{"compound": "tetragonal La3AlCO4", "space_group": "P4/nmm", "method": "DFT (r2SCAN)", "mass per unit volume [g/cm3]": 5.62, "formation energy with respect to competing phases [meV atom⁻¹]": 145, "E_coh [eV per atom]": 6.49}